First-principles data

| Compound | Symmetry | Case | Functional | Remark | Result |
|---|---|---|---|---|---|
| cubic Y2O3 | Ia-3 | O interstitial adjacent to a Ge-for-Y substitution, charge +2, spin 1/2, on the Y site with 6 O at a mean 2.28 Å, about C1 symmetry, nucleus: O with 1 O at 1.44 Å and 3 Y at 2.25 to 2.39 Å, 3.45 Å from the atom with the most spin | r2SCAN on HSE06 geometries | - | quadrupole coupling eQVzz/h of ¹⁷O -18.5 MHz; net spin on the atom (in its Voronoi cell) 0.036 electrons |
| diffusion of the interstitial F along the (101) twin boundary in MnP-type NiSi | - | - | PBEsol | not checked against measurements; some host atoms leave their sites in the lowest form | segregation energy from the same defect in bulk NiSi (negative if bound) -2.34 eV |
| the reaction CH3* → CH2* + H* on Co/Si-terminated CoSi(100) precovered with 6.8 CH3 per nm² | - | 1.17 nm² cell | rev-vdW-DF2 | not checked against measurements; the layer rearranges into a higher form than its reference, and a lower one may exist | reaction energy (each species adsorbed separately) 0.33 eV |
| gaseous Co(NH2) | - | name: amidocobalt | binary-encounter-Bethe (BEB) theory on G0W0 levels//ωB97X-D3(BJ) | not checked against measurements; spin-contaminated | total electron-impact ionization cross section at 8 eV 0.0561 Å²; total electron-impact ionization cross section at 10 eV 0.464 Å²; total electron-impact ionization cross section at 12 eV 1.06 Å²; total electron-impact ionization cross section at 15 eV 2.02 Å²; total electron-impact ionization cross section at 20 eV 3.49 Å²; total electron-impact ionization cross section at 30 eV 5.41 Å² |
| m-ZrO2 | - | interstitial F adjacent to a Nb-for-Zr substitution, charge +1, spin 1/2, about C1 symmetry, nucleus: Nb with 7 O at 1.91 to 2.33 Å, part of the defect, 3.91 Å from the atom with the most spin | HSE06 | transition-metal guests' couplings missed their lab check; a lower, rearranged state exists | principal ⁹³Nb hyperfine value (smallest in size) 0.48 MHz; principal ⁹³Nb hyperfine value (middle in size) 0.56 MHz; principal ⁹³Nb hyperfine value (largest in size) 1.50 MHz; core-polarization part of the isotropic ⁹³Nb hyperfine coupling 0.01 MHz |
| zinc-blende GaP | F-43m | vacancy of P next to interstitial H, charge -1, Cs symmetry | r2SCAN | - | bond length H-Ga (at the defect, 64-site cell, one k-point) 1.599 Å; net spin moment 1 μB |
| O-deficient site (V_O) with added N close to the a-Al2O3/a-InGaZnO4 interface | - | 6.6 Å from interface 2 on the amorphous InGaZnO4 side | TASK | one site in one model; a metastable level in HSE06; the defect moves or rebonds away from this site; includes a wider rearrangement of the stack; an unsure charge correction; its depth differs with its charge; the same calculation in HSE06 missed its lab check | transition level above valence band of amorphous InGaZnO4 (+3/+2) 1.42 eV |
| monoclinic HfO2 | P21/c | C on O's site next to La on Hf's site, charge +3, on the O site with 3 Hf at 2.04 to 2.14 Å | r2SCAN | - | Bader charge of O (mean over 3 atoms 2.9 Å from the defect's centre) -1.30 e; Bader charge of O (one atom 3.3 Å from the defect's centre) -1.28 e; Bader charge of O (one atom 3.5 Å from the defect's centre) -1.34 e; Bader charge of O (mean over 2 atoms 3.7 Å from the defect's centre) -1.33 e; Bader charge of O (mean over 2 atoms 4.0 Å from the defect's centre) -1.35 e; Bader charge of O (one atom 4.5 Å from the defect's centre) -1.31 e |